First-principles data

crystal & space group & system & theory & substitution energy [eV] \\
\hline
Hf$_{2}$TiSiO$_{8}$ & I$\bar{4}$m2, tetragonal & $\mathrm{Al_{Si}}$, 1 in 4 & PET-OMat-S (machine-learned potential) & 1.4 \\